| compound | space group | theory | result |
|---|---|---|---|
| PbCl2-type barium chloride | - | HSE06 | calculated bandgap energy 6.3 eV |
| PdPtI₄ | No. 2 | optB86b-vdW | atomic volume 32 Å³/atom |